* bare Si(100), with buckled dimers (p(2×2)), one impact of a neutral 75 eV Ar atom, incident along the normal, aimed at a point 0.1 Å from the middle of the widest gap between the top atoms, on a line that passes 2.00 Å from Si 1.4 Å below the top and 0.10 Å from Si 2.7 Å below the top, slab at 0 K, depths below the host's highest atom, negative above it: r2SCAN molecular dynamics (remark: one trajectory, not a mean) slab kinetic energy at 665.4 fs 2.78 eV